Calculated properties

| formula | method | ΔE_B(Si 2p) of the right atom [eV] |
|---|---|---|
| HO–Si–Si–CH3 dimers at +1.5% strain | VASP (PBE, half hole) | 0.23 |
| Cl–Si(O)–CH2–Si–OH dimers under +1.2% strain | VASP (PBE, half hole) | 0.82 |
| H3C/Cl-terminated Si dimer (H3C–Si–Si–Cl) | VASP (PBE, initial state) | 0.65 |
| Si(O)–S–Si dimer terminated by H3CO on the left and H on the right | VASP (PBE, initial state) | 0.26 |
| Si–Si(O) dimer terminated by F (left) and H (right) at +1% strain | Quantum ESPRESSO (PBE, equivalent core) | 0.51 |
| F–Si–CH2–Si–Cl surface dimer (ε = −2%) | VASP (PBE, half hole) | 1.11 |
| H3CO–Si–Si–H dimers | Quantum ESPRESSO (PBE, equivalent core) | 0.21 |
| H3C–Si–NH–Si–F dimers | VASP (PBE, half hole) | 1.59 |